DFT results

Task: estimate the scalar-relativistic LDA result for the isolated neutral C–Ni diatomic system (state: lowest found, energy reference: free atoms) (remark: not checked against measurements).
Answer: interaction energy at a separation of 0.35 Å 940.9 eV, interaction energy at a separation of 0.4 Å 672.0 eV, interaction energy at a separation of 0.45 Å 484.4 eV, interaction energy at a separation of 0.5 Å 348.0 eV, interaction energy at a separation of 0.6 Å 176.9 eV and interaction energy at a separation of 0.7 Å 91.54 eV

Q: What does HSE06 ΔSCF on r2SCAN+rVV10 geometries give for a surface In atom (bonded to 4 O, and to O of the adsorbate; 1.2 Å below the adsorbate-free surface's top heavy atom) beside reacted hexafluoroacetylacetone (enol) (split into C5HF6O2 (on In and Zn) and H (on O)) on bare a-InGaZnO₄ (θ = 0.86 nm⁻²) (remark: its lab check passed, but had no case like this; one small patch, and a learned potential made the glass; its calibration, in a metal, may not carry over; other products may be lower)?
A: The In 3d5/2 binding energy (referenced to the vacuum level of the adsorbate-free surface, calibrated to one measured line) is 451.08 eV.

Task: estimate the transition-state theory on ωB97M-V//r2SCAN+rVV10 result for the reaction O-H* + Ru(EtCp)2 → O-Ru(EtCp)* + EtCpH (Ru(EtCp)2 = bis(ethylcyclopentadienyl)ruthenium) at a full inhibitor layer of CF3COOH (bound by CF3COOH + OH* → C2O2F3* + H2O; 3.4 per nm²) on amorphous SiO₂ with 4.1 OH/nm² (cell footprint 1.45 nm², gas pressure set to 10 Pa) (remark: not checked against measurements; a higher saddle may lie on the way; crowded by its periodic images; from a constrained structure, not a true saddle; one patch of a glass that a learned potential made; the slab has a lower form; with estimated vibrations).
Answer: log10 of the rate constant from the adsorbed state in s⁻¹ at 250 °C -24.6

Q: What does ωB97M-V/SMD//B3LYP-D4 give for the second transition state in the aqueous cleavage of the Si-O bond of Si(OH)2F-OSiH3 (a cluster model of SiO2) by H2F3⁻ (3 further explicit waters, etchant at 1 mol/L, associative path; at this point: Si-O breaks and 2 H transfers)?
A: The WBI(Si–O_leaving) is 0.23, the IAO partial charge of the central Si is 2.00 e and the intrinsic atomic orbital (IAO) charge of the departing oxygen is -0.88 e.

Task: estimate the r²SCAN result for an O atom (bonded to 2 In and 2 Zn at 2.00 to 2.21 Å) in amorphous indium gallium zinc oxide with an atomic ratio of In:Ga:Zn = 3:1:1 (melt-quench model no. 4, without defects) (remark: such values missed their lab check; a learned potential made the glass).
Answer: ¹⁷O NMR quadrupolar coupling parameter C_Q 2.42 MHz and electric field gradient asymmetry parameter 0.39

Task: estimate the rev-vdW-DF2 result for surface-bound CH₃C(CH₃)NCHCH on silicon-terminated NiSi₂(111) (remark: this method missed its lab check).
Answer: reaction energy to form it from the gases CH₄, NH₃ and H₂ 4.83 eV

Q: What does PBE0-D3(BJ)/SMD//B3LYP-D4 give for the splitting of the Si(OH)F-Si bond by H2O at a (100)-type edge atom of a water-solvated ten-atom silicon cage with dangling bonds saturated by hydrogen (pure water, 3 explicit water molecules added, direct reaction, no adduct formed) (remark: this method missed its lab check)?
A: The complexation free energy at 25 °C (reactant complex minus separated reactants) is 1.7 kJ mol⁻¹, the Gibbs energy of the first transition state relative to the separated reactants (Si-O forms, Si-Si breaks and 2 H transfers, 25 °C) is 72.9 kJ/mol, the Gibbs free energy of the intermediate (bond cleaved, new group on the central atom) relative to the separated reactants at 25 °C is 49.0 kJ mol⁻¹, the TS2 free energy vs. free reactants (2 H transfers, 25 °C) is 47.5 kJ mol⁻¹ and the Gibbs free energy of the product complex relative to the separated reactants at 25 °C is -63.8 kJ mol⁻¹.

Q: What does scalar-relativistic CCSD(T) give for the isolated neutral B–W diatomic system (state: lowest found, energy reference: free atoms) (remark: not checked against measurements; lacks spin-orbit coupling, which matters here)?
A: The interaction energy at a separation of 0.7 Å is 188.6 eV, the interaction energy at a separation of 0.8 Å is 111.1 eV, the interaction energy at a separation of 0.9 Å is 66.01 eV, the interaction energy at a separation of 1 Å is 39.56 eV, the interaction energy at a separation of 1.1 Å is 23.36 eV and the interaction energy at a separation of 1.2 Å is 13.53 eV.

Task: estimate the HSE06+rVV10 on r2SCAN+rVV10 geometries result for one Cu atom on free-standing pristine monolayer 1H-MoS2, at 4% biaxial tension (where it lands, in a periodic sheet of 81 atoms) (remark: the spin state depends on the k-mesh).
Answer: highest occupied molecular orbital (HOMO) energy with respect to the vacuum on the atom's side of the sheet -5.06 eV and lowest unoccupied level relative to vacuum on the atom side -4.72 eV

Q: What does RPBE ΔSCF on r2SCAN+rVV10 geometries give for an O atom (in CO; bonded to C) of reacted COS (split into CO (on Co) and S (on Co and Si)) on clean CoSi₂(111) surface with Si–Co–Si trilayer termination (θ = 0.91 nm⁻²) (remark: not checked against measurements; other products may be lower)?
A: The O 1s core-level shift (CLS) from O bound to C in gas-phase COS after conversion to the vacuum scale by adding the adsorbate-free surface's work function is -3.27 eV.

Q: What does ωB97M-V//r2SCAN+rVV10 give for the reaction MoCl4* + H2 → MoHCl3* + HCl on amorphous HfO₂ surface with 6.7 OH groups per nm² following the reaction MoCl₅ → MoCl₄* + Cl* (slab cell with a surface area of 1.19 nm²) (remark: not checked against measurements; one patch of a glass that a learned potential made)?
A: The activation energy from the adsorbed state is 1.33 eV, the ETS − E(separated reactants) is 1.27 eV, the reaction energy before product desorption, relative to the separated reactants is 0.90 eV, the reaction energy including product desorption, relative to the separated reactants is 1.25 eV, the ΔE, separated reactants → separated products, annealed surface is 0.98 eV and the E_des of the gaseous product is 0.35 eV.

Task: estimate the HSE06 result for interstitial Zn in MgO (space group Fm-3m) (remark: a further charge may be stable; a lower state may be missing; this method missed its lab check).
Answer: most positive stable charge state 2 e and lowest charge state that is stable 0.00 e